With PBE0, we obtain for orthorhombic Ag₂SeSiTe₂ (Cmc2₁, orthorhombic) (-0.8% biaxial strain in the (100) plane) a theoretical band gap E_g of 1.85 eV.
Calculations on hexagonal CrNV₂ (P6₃/mmc, hexagonal) (on the lattice of Ti2CrN) with optPBE-vdW yield a theoretical band gap E_g of 0.00 eV.
With WC, we obtain for alpha-gallium sesquioxide (R-3c, rhombohedral) (+2.25% shear strain between [11-20] and [1-100]) a theoretical band gap E_g of 2.69 eV. In the lab, unstrained Ga2O3 (α, corundum, R-3c) shows a band gap of 5.1 eV.
Calculations on tetragonal Ge₂LaPt₂ (I4/mmm, tetragonal) with AM05 yield a theoretical band gap E_g of 0.00 eV. In experiments on Ge2LaPt2 (P21/c), the band gap is 0 eV (a metal, no gap).